Formula & Space group & System & Method & Remark & Result & expt. \\
\hline
wurtzite ZnO & - & Zn-site Au (AuZn), 1 out of 18 & DD-r2SCANH & doubtful & calculated widest gap in the density of states around E$_F$ 1.861 eV & undoped ZnO (hexagonal, P63mc): band gap 3.3 eV \\
trigonal Pt$_3$TeS$_2$Se$_3$ & P3m1 & neutral S vacancy (VS) (site 1 of 2), 36-atom simulation cell & GFN1-xTB (tight binding) & - & density of states N(E) averaged over approximately E$_F$ ± 0.4 eV 0.347 states/eV per atom & - \\